Simulation summary

When 2H-phase WS2 (P63/mmc) with 4.17% Mn-for-W substitution (dopant concentration 7.7×10²⁰ cm⁻³) (bulk van der Waals crystal, ordered neutral dopants, lattice fixed at undoped-host r2SCAN+rVV10 values, mm2 (C2v) site, without spin-orbit coupling) is calculated with TASK on r2SCAN+rVV10 geometries (remark: not checked against measurements; another form is close in energy, and other methods may prefer it), the shift of the conduction band edge on doping (aligned at the host's cores) is 0.052 eV, the spectral weight kept by the conduction band edge is 88 %, the share of the conduction band edge on Mn is 3.4 % and the spin splitting of the conduction band edge (minority minus majority) is -0.050 eV.